When zinc diarsenide (space group Pna2_1) is calculated with DFT (r2SCAN), the density is 5.11 g/cm³, the energy above competing phases is 6 meV/atom and the cohesive energy is 2.62 eV/atom. In the lab, ZnAs2 (P21/c) shows a density of 5.08 g/cm³.
We ran DFT (r2SCAN) on LiGeI3 (space group Cm) and found that its density is 4.49 g/cm³, its energy above competing phases is 37 meV/atom and its cohesive energy is 2.55 eV/atom.
When BiSI (space group Pnma) is calculated with rev-vdW-DF2, the density is 5.99 g/cm³ and the energy above competing phases is 37 meV/atom. When BiSI (Pnma) is measured, the density is 6.87 g/cm³ (298 K, X-ray).
When WLa6O12 (space group R-3) is calculated with DFT (r2SCAN), the density is 6.59 g/cm³, the energy above competing phases is -14 meV/atom and the cohesive energy is 6.96 eV/atom.
We ran DFT (r2SCAN) on HgRb4As2 (space group R-3m) and found that its density is 3.84 g/cm³, its energy above competing phases is -99 meV/atom and its cohesive energy is 1.86 eV/atom.
We ran DFT (r2SCAN) on Cu2HfSi2 (space group I4/mmm) and found that its density is 8.57 g/cm³ and its states at Fermi level is 0.17 per eV per atom.
We ran DFT (r2SCAN) on half-Heusler HfPdSn (space group F-43m) and found that its density is 10.60 g/cm³ and its cohesive energy is 5.35 eV/atom.
We ran r²SCAN+rVV10 on Li2Pb2Te3 (space group Pnma) and found that its density is 6.34 g/cm³ and its cohesive energy is 3.09 eV/atom.
When BeThB2O6 (space group Pca21) is calculated with DFT (r2SCAN), the density is 6.84 g/cm³, the energy above competing phases is 20 meV/atom and the cohesive energy is 7.04 eV/atom.
When Ga2AsS2 (space group P-3m1) is calculated with r²SCAN+rVV10, the density is 4.11 g/cm³, the energy above competing phases is 44 meV/atom and the cohesive energy is 3.67 eV/atom.
When VTaCdO6 (space group Cm) is calculated with r²SCAN+rVV10, the density is 6.55 g/cm³, the energy above competing phases is 33 meV/atom and the cohesive energy is 6.05 eV/atom.
We ran DFT (r2SCAN) on ZrMoGe (space group P4/nmm) and found that its density is 8.15 g/cm³, its cohesive energy is 5.65 eV/atom and its states at Fermi level is 0.643 per eV per atom.